clean Mo(110), reaction GaCl3 → GaCl2* + Cl* at a full inhibitor layer of aniline (bound by aniline → C6H6N* + ½ H2; 2.6 per nm²), 1.54 nm² periodic slab model by r²SCAN+rVV10 (remark: not checked against measurements; the inhibitors move aside, over an unknown barrier) → ΔE, separated reactants → adsorbed products -1.05 eV
conversion of surface-bound Me-amd and HCOOH into surface-bound HMe-amd and HCOO on ruthenium (10-11), HMe-amd: N,N'-dimethylacetamidine, Me-amd: N,N'-dimethylacetamidinate by r²SCAN+rVV10//rev-vdW-DF2 (remark: not checked against measurements) → ΔE_rxn (species adsorbed separately) -0.52 eV